Calculated properties

K3S4V in Pnma
functional: r2SCAN+rVV10
gap slope with pressure: -9.3 meV/GPa
calculated gap slope with log volume: 0.21 eV
calculated least direct gap slope with log volume: 0.21 eV
hydrostatic bulk modulus: 22.8 GPa